Compound; Space group; System; Method; Remark; Compression modulus [GPa]; lab value
trigonal Co1 Ni1 Ru1; No. 156; -; MACE-MPA-0 (machine-learned potential); -; 228; -
AlBNAs; P3m1; -; DFT-PBE; -; 145; -
zinc-blende InSb; No. 216; -; AM05; -; 42; bulk modulus 47 GPa (zincblende)
CuAu-ordered InGaSb2; -; superlattice with a 1 + 1 repeat; PET-OMat-S (machine-learned potential); -; 39; -
orthorhombic C1 N1 Nb1 Ta1; No. 28; superlattice with a 2 + 2 repeat; PET-OMat-S (machine-learned potential); -; 309; -
monoclinic Ba1 F2 N2 Sr1 Zn2; No. 11; superlattice with a 2 + 2 repeat; PET-MAD-S 1.6 (machine-learned potential); -; 80; -
monoclinic Mg4 S2 Se1 Te1; No. 6; -; PET-MAD-S 1.6 (machine-learned potential); -; 49; -
tetragonal Hf1 Pd2 Sn2 Zr1; No. 115; superlattice with a 1 + 1 repeat; PET-OMat-S (machine-learned potential); -; 117; -
diamond cubic Si; Fd-3m; -; LAK; -; 97; bulk modulus 97.8 GPa (single crystal, 293 K, from single-crystal elastic constants)
ZrMoN2; P-6m2; -; PET-MAD-S 1.6 (machine-learned potential); -; 216; -
monoclinic C1 Ge1 Si6 Sn4; No. 7; superlattice with a 2 + 2 repeat; MACE-MPA-0 (machine-learned potential); -; 59; -
orthorhombic Ca1 La1 Pb1 Sn5; No. 47; superlattice with a 2 + 2 repeat; PET-OMat-S (machine-learned potential); -; 46; -
TaCrP2; Imm2; -; PET-OMat-S (machine-learned potential); -; 159; -
triclinic Mg1 S6 Si2 Zn1; No. 1; superlattice with a 1 + 1 repeat; PET-OMAD-S+D3(BJ) (machine-learned potential); -; 37; -
monoclinic Co1 Fe1 Mn1 Ni2; No. 7; superlattice with a 2 + 2 repeat; MACE-MPA-0 (machine-learned potential); -; 155; -
Ag2Cu2NiPdSn2; Pm; 1 + 1 superlattice; PET-OMat-S (machine-learned potential); -; 108; -
rhombohedral Hf1 S4 Se4 Sn3; No. 166; superlattice with a 2 + 2 repeat; MACE-MPA-0 (machine-learned potential); -; 31; -
monoclinic Al3 As2 Ga3 P2 Sb2; No. 6; superlattice with a 1 + 1 repeat; PET-MAD-S 1.6 (machine-learned potential); -; 64; -
Li2Mg2BiAs; P21/m; 2 + 2 superlattice; PET-OMat-S (machine-learned potential); -; 42; -
tetragonal Mo1 Re1 W6; No. 115; superlattice with a 1 + 1 repeat; MACE-MPA-0 (machine-learned potential); -; 308; -
cubic Mo1 O6 W1; No. 225; superlattice with a 1 + 1 repeat; PET-OMAD-S (machine-learned potential); -; 224; -
tetragonal Al2 As1 Sb1; No. 115; superlattice with a 1 + 1 repeat; PBE+D3(BJ); -; 63; -
MnPdNi2; I-4m2; -; MACE-MPA-0 (machine-learned potential); not the ground state; 158; -
PdPtGeSi; Pmn21; 2 + 2 superlattice; PET-OMat-S (machine-learned potential); -; 142; -
tetragonal O6 Sn1 Sr2 Ta1; No. 123; -; MACE-MPA-0 (machine-learned potential); -; 93; -
tetragonal Ba1 F4 Sr1; No. 123; superlattice with a 1 + 1 repeat; PET-MAD-S 1.6+D3(BJ) (machine-learned potential); -; 67; -
tetragonal Co4 Ge1 Hf2 Si1; No. 123; superlattice with a 1 + 1 repeat; MACE-MPA-0 (machine-learned potential); -; 185; -
NiRuSi4; P4/mmm; 1 + 1 superlattice; PET-OMat-S (machine-learned potential); -; 152; -
monoclinic Cd3 S2 Se2 Te2 Zn3; No. 7; superlattice with a 2 + 2 repeat; Stillinger-Weber (force field); -; 64; -
InBAl2Sb2AsP; Pm; 2 + 2 superlattice; MACE-MPA-0 (machine-learned potential); -; 64; -
trigonal Ga2 In2 S1 Se3; No. 156; -; PET-OMat-S+D3(BJ) (machine-learned potential); -; 29; -
tetragonal Ni1 Pd1 Pt2 Si2; No. 115; superlattice with a 1 + 1 repeat; MACE-MPA-0 (machine-learned potential); -; 171; -